Calculated properties

* reaction of TiCl$_4$ with Si$_2$Cl$_6$ to form Ti(SiCl$_3$)Cl$_3$ and SiCl$_4$ in the gas phase: ωB97M-V//ωB97X-D3(BJ) Eckart-barrier tunneling enhancement factor at the highest saddle point at 100 °C 1, Eckart-barrier tunneling enhancement factor at the highest saddle point at 200 °C 1, Eckart-barrier tunneling enhancement factor at the highest saddle point at 300 °C 1, Eckart-barrier tunneling enhancement factor at the highest saddle point at 400 °C 1
* the reaction Sc(acac)3* → Sc(acac)2* + acac* on Al/Sc-terminated Al3Sc(111), acac: acetylacetonate: r²SCAN+rVV10//rev-vdW-DF2 (remark: the same calculation in rev-vdW-DF2 missed its lab check; DFT didn't follow the whole path) barrier height from the adsorbed reactant to the transition state 0.72 eV, transition-state energy relative to the gas-phase reactant -2.38 eV